## AuCu5Sn4Bi2 [Cm], -2.25% biaxial strain parallel to (001)
DFT-LDA results
calculated VBM–CBM gap: 0.0 eV